Simulation summary

the bond-breaking step MoOCl3* → MoCl3* + oxygen adatom on molybdenum (110) with a preadsorbed C2H5 density of 3.6 nm⁻² (surface cell area 1.12 nm²) was studied in harmonic transition-state theory on r2SCAN+rVV10//rev-vdW-DF2 (remark: the same calculation in rev-vdW-DF2 missed its lab check on clean surfaces' barriers; it may split as it lands; the layer rearranges into a higher form than its reference, and a lower one may exist; only an estimate, as no saddle converged; may be too fast, as any rise to the separated fragments isn't counted), where its log10 of the forward rate constant in s⁻¹ at 200 °C equals 8.4, its log10 of the forward rate constant in s⁻¹ at 300 °C equals 9.1 and its log10 of the forward rate constant in s⁻¹ at 400 °C equals 9.6.
Within harmonic transition-state theory on rev-vdW-DF2, the dissociation of Rh(cyclo[CCHCHCHCH])(COD)* into Rh(COD)* and cyclo[CCHCHCHCH]* on the Rh(211) surface (cod: 1,5-cyclooctadiene) (remark: this method missed its lab check on barriers; an adsorbate's ring lies on the surface, and has nearly left its metal; no saddle, and the path may rise further) is found to have a log10 of the forward rate constant in s⁻¹ at 200 °C of 7.5, a log10 of the forward rate constant in s⁻¹ at 300 °C of 8.5 and a log10 of the forward rate constant in s⁻¹ at 400 °C of 9.2.
Within harmonic transition-state theory on rev-vdW-DF2, the elementary step CF3C(O)O* → CF2C(O)O* + F* on O-covered Ir(111) with 5.8 preadsorbed O atoms per nm² (surface cell area 1.03 nm²) (remark: this method missed its lab check on clean surfaces' barriers) is found to have a log10 of the forward rate constant in s⁻¹ at 200 °C of -9.4, a log10 of the forward rate constant in s⁻¹ at 300 °C of -5.5, a log10 of the forward rate constant in s⁻¹ at 400 °C of -2.7 and a log10 of the site-normalized backward rate constant in s⁻¹ at unit coverages, 300 °C of 0.0.
Within harmonic transition-state theory on optB88-vdW//rev-vdW-DF2, COH* → CO* + H* on D0₂₃-ZrAl3(110), Al-terminated (remark: the same calculation in rev-vdW-DF2 missed its lab check on barriers) is found to have a log10 of the forward rate constant in s⁻¹ at 200 °C of 9.3, a log10 of the forward rate constant in s⁻¹ at 300 °C of 10.0, a log10 of the forward rate constant in s⁻¹ at 400 °C of 10.5 and a log10 of the site-normalized backward rate constant in s⁻¹ at unit coverages, 300 °C of -0.3.
the reaction Ru(EtCp)(dmpd)* + O* → Ru(cyclo[C(CH2CH3)CCHCHCH])(dmpd)* + OH* on Ru(10-15) (dmpd: 2,4-dimethylpentadienyl) was studied in harmonic transition-state theory on r2SCAN+rVV10//rev-vdW-DF2 (remark: the same calculation in rev-vdW-DF2 missed its lab check on barriers; the barrier may be far too high, as the path may not begin at the reactant's lowest pose), where its 200 °C forward rate constant per site at unit coverages, log10(k/s⁻¹) equals -2.0 and its 300 °C forward rate constant per site at unit coverages, log10(k/s⁻¹) equals 0.6.
Within harmonic transition-state theory on optB88-vdW//rev-vdW-DF2, Ru(CH3CH(CH2)CH3)Cl3* → RuCl3* + CH3CH(CH2)CH3* on the Al/Ru-terminated RuAl(110) surface (remark: the same calculation in rev-vdW-DF2 missed its lab check on barriers) is found to have a log10 of the forward rate constant in s⁻¹ at 200 °C of 6.1, a log10 of the forward rate constant in s⁻¹ at 300 °C of 7.5, a log10 of the forward rate constant in s⁻¹ at 400 °C of 8.5 and a log10 of the site-normalized backward rate constant in s⁻¹ at unit coverages, 300 °C of 11.1.
Within harmonic transition-state theory on RPBE//rev-vdW-DF2, the elementary step ZrF2(ads) + H(ads) → ZrF(ads) + HF(ads) on Si-terminated ZrSi2(021) with axes c < a < b (remark: the saddle is only one stage's, and another may be higher; DFT didn't follow the whole path) is found to have a 200 °C forward rate constant per site at unit coverages, log10(k/s⁻¹) of -5.7, a 300 °C forward rate constant per site at unit coverages, log10(k/s⁻¹) of -2.2, a 400 °C forward rate constant per site at unit coverages, log10(k/s⁻¹) of 0.3 and a log10 of the site-normalized backward rate constant in s⁻¹ at unit coverages, 300 °C of 12.3.
Within harmonic transition-state theory on optB88-vdW//rev-vdW-DF2, the reaction Ni(tmeda)Cl* → Ni(tmeda)* + Cl* on Al-terminated NiAl(100) (tmeda: tetramethylethylenediamine) (remark: the same calculation in rev-vdW-DF2 missed its lab check on barriers) is found to have a log10 of the forward rate constant in s⁻¹ at 200 °C of 10.9, a log10 of the forward rate constant in s⁻¹ at 300 °C of 11.2, a log10 of the forward rate constant in s⁻¹ at 400 °C of 11.4 and a log10 of the site-normalized backward rate constant in s⁻¹ at unit coverages, 300 °C of 10.0.
Within harmonic transition-state theory on r2SCAN+rVV10//rev-vdW-DF2, the loss of one H atom from adsorbed CH2C(OH)CHCO to the Pt(111) surface, leaving CH2C(O)CHCO* and H* (remark: the same calculation in rev-vdW-DF2 missed its lab check on barriers) is found to have a log10 of the forward rate constant in s⁻¹ at 200 °C of 7.9, a log10 of the forward rate constant in s⁻¹ at 300 °C of 8.8, a log10 of the forward rate constant in s⁻¹ at 400 °C of 9.4, a log10 of the site-normalized backward rate constant in s⁻¹ at unit coverages, 300 °C of 7.5 and a log10 of the reaction probability per incident gas molecule at 300 °C of 0.0.